Simulation summary

formula, space group, case, functional, result
Mg2HfGa5, C2/m, "Sn substituting for Ga (next to 8 Ga and 4 Hf), 1 in 20", r2SCAN meta-GGA, lattice constant a 5.715 Å; lattice constant b 5.708 Å; lattice constant c 9.100 Å; mean distance from the doped site to its 12 nearest neighbours 2.992 Å; change in volume per atom 1.878 %
tetragonal B2 Nb3, P4/mbm, "Pb on the Nb site (12-fold site), with 16.7% lead", r2SCAN meta-GGA, lattice constant a 6.242 Å; lattice constant c 3.405 Å; mean distance from the doped site to its 12 nearest neighbours 2.836 Å; change in volume per atom 4.524 %
kesterite Cu₂ZnSnSe₄, -, "Ir on the Cu site (site 1 of 2), on 1 of 10 sublattice sites", r2SCAN meta-GGA, lattice constant a 5.756 Å; lattice constant c 11.20 Å; mean distance from the doped site to its 4 nearest neighbours 2.405 Å; change in volume per atom 0.381 %
W2Mo2S3Te5, P3m1, -, r2SCAN+rVV10, lattice constant a 3.398 Å; lattice constant c 27.08 Å
hexagonal Au2 Nb1, P6/mmm, "Cr on the Nb site, on 1 of 9 sublattice sites", r2SCAN meta-GGA, lattice constant a 4.662 Å; lattice constant c 2.746 Å; mean distance from the doped site to its 14 nearest neighbours 2.992 Å; change in volume per atom 0.122 %
In4Al3P2As5, P1, "Sn substituting for As (site 2 of 5), 1 in 10", r2SCAN meta-GGA, lattice constant a 4.108 Å; lattice constant b 7.206 Å; lattice constant c 12.66 Å; mean distance from the doped site to its 4 nearest neighbours 2.717 Å; change in volume per atom 1.677 %
Sr2HfTe4, Pbam, -, HSE06 hybrid DFT, lattice constant a 8.237 Å; lattice constant b 13.40 Å; lattice constant c 4.439 Å; density 5.856 g/cm³; mean distance to the nearest neighbour 2.996 Å; shortest distance between two atoms 2.851 Å
tetragonal Hf1 Ir9 Sc2, P4/mmm, "Pt on the Ir site (site 1 of 4), on 1 of 18 sublattice sites", r2SCAN meta-GGA, lattice constant a 3.931 Å; lattice constant c 11.78 Å; mean distance from the doped site to its 12 nearest neighbours 2.785 Å; change in volume per atom 0.195 %
Sc4Ge2Sb, I-42d, "Si substituting for Ge, 1 in 8", r2SCAN meta-GGA, lattice constant a 8.451 Å; lattice constant c 8.303 Å; mean distance from the doped site to its 8 nearest neighbours 2.869 Å; change in volume per atom -0.190 %
triclinic Al4 As1 Cs4 Te7, P1, dopants on mutually distant sites, HSE06 hybrid DFT, lattice constant a 10.59 Å; lattice constant b 10.63 Å; lattice constant c 14.04 Å; shortest distance between the two As atoms 6.540 Å
triclinic In3 N2 P1, P1, "Si on the N site (site 2 of 4), on 1 of 16 sublattice sites", r2SCAN meta-GGA, lattice constant a 3.769 Å; lattice constant b 6.258 Å; lattice constant c 9.745 Å; change in volume per atom 1.643 %
orthorhombic ordered Ga₀.₃₇₅Al₀.₆₂₅P, Amm2, "Si on the Ga site (site 2 of 2), on 1 of 6 sublattice sites", r2SCAN meta-GGA, lattice constant a 3.905 Å; lattice constant b 7.721 Å; lattice constant c 21.52 Å; mean distance from the doped site to its 4 nearest neighbours 2.282 Å; change in volume per atom -0.861 %